{"formula": "Tb₆In₂C", "sg": "Fm-3m, #225", "xc": "linear response in r2SCAN", "electron-phonon coupling λ": 0.593}
{"formula": "V₃C₂", "sg": "R-3m, #166", "case": "spin-orbit: if heavy", "xc": "linear response in r2SCAN", "electron-phonon coupling λ": 0.31}
{"formula": "BaMgZn₂", "sg": "Pnma, #62", "xc": "linear response in r2SCAN", "electron-phonon coupling λ": 0.52}
{"formula": "Sc₃SbS₂", "sg": "C2/c, #15", "xc": "linear response in r2SCAN", "electron-phonon coupling λ": 0.54}